{"compound": "Ni4TiGeO8", "space_group": "F-43m", "method": "r2SCAN+U", "crystal density [g cm⁻³]": 5.62, "ΔE vs. competing phases [meV/atom]": 2}
{"compound": "monoclinic O₅SbTa", "space_group": "C2/c", "system": "temperature: 300", "method": "Boltzmann equation in PET-MAD, on a structure that the potential relaxed and DFT didn't", "average lattice thermal conductivity at room temperature from the Boltzmann transport equation with a machine-learned potential [W m-1 K-1]": 5.70, "κL along the highest-κL direction (BTE, MLIP, 300 K) [W m-1 K-1]": 11.65, "phonon thermal conductivity κph in the direction where it is lowest, from the Boltzmann equation with an ML potential at room temperature [W m-1 K-1]": 2.06, "max-to-min anisotropy ratio of the phonon thermal conductivity at room temperature from BTE calculations with a machine-learned force field": 5.65, "average lattice thermal conductivity without isotope scattering at room temperature from the Boltzmann transport equation with a machine-learned interatomic potential [W m-1 K-1]": 5.70, "average phonon linewidth as a percentage of frequency at room temperature from a BTE calculation with a machine learning potential (MLP) [%]": 4.70}
{"compound": "double perovskite barium nickel tungstate", "method": "Meep, on r2SCAN+U with the gap of HSE06", "WGP ER (λ = 248 nm) [dB]": 10.0, "wire-grid transmission for the passed polarisation at 248 nm [%]": 62}
{"compound": "pyrochlore iridate Y₂Ir₂O₇", "method": "r2SCAN, by a search for non-collinear orders", "net moment μ_net with unconstrained spin directions [μB per formula unit]": 2.00}
{"compound": "cubic OsSn", "space_group": "P2₁3", "method": "DFT-r2SCAN", "crystal density [g cm⁻³]": 14.72, "ΔE vs. competing phases [meV/atom]": 461, "cohesive energy (E_coh) [eV per atom]": 5.17}
{"compound": "cubic PdTi₂W", "space_group": "Fm3̄m", "method": "Meep, on r2SCAN", "contrast for dense lines and spaces on the mask [%]": 92.5, "two-pitch best-focus delta of the mask [nm]": 11.6}
{"compound": "orthorhombic Rh₃Sb", "space_group": "Pmmn", "method": "r2SCAN, from the Fermi surface", "average plasma frequency [eV]": 3.77}
{"compound": "Ti4O3N", "space_group": "Pm-3m", "method": "r2SCAN, for the best-conducting or the mean polarisation", "lowest plasmon energy for the most conductive or the average polarisation [eV]": 4.22}
{"compound": "hexagonal C₃GaV₄", "space_group": "P6₃/mmc", "method": "DFT-r2SCAN", "electrical resistivity due to phonon scattering at room temperature in the direction of highest conductivity (r²SCAN plus any spin-orbit coupling correction) [μΩ cm]": 25.18}
{"compound": "tetragonal CdHgMg₂S₄", "space_group": "I4̄2m", "method": "r2SCAN+rVV10", "largest principal value of the r2SCAN BTE lattice thermal conductivity tensor at room temperature [W m-1 K-1]": 4.33}
{"compound": "orthorhombic O₄TiV₂", "space_group": "Cmmm", "system": "temperature: 300", "method": "r2SCAN+U", "remark": "without scattering by spins", "r2SCAN+U Boltzmann-transport lattice thermal conductivity κl along the highest-κ direction at room temperature [W m-1 K-1]": 19.52, "κl,avg (300 K, isotopically pure, BTE, r²SCAN+U) [W m-1 K-1]": 12.51, "BTE-calculated LTC along the a axis at room temperature using r2SCAN+U [W m-1 K-1]": 9.68, "b-axis lattice thermal conductivity κl at room temperature from Boltzmann transport theory at the r²SCAN+U level [W m-1 K-1]": 8.21, "lattice thermal conductivity along the c axis at room temperature (BTE, r2SCAN+U) [W m-1 K-1]": 19.52}
{"compound": "pyrochlore Y2Ge2O7", "space_group": "Fd-3m", "method": "perturbation theory (r2SCAN)", "ε∞ (AMSET input)": 4.1}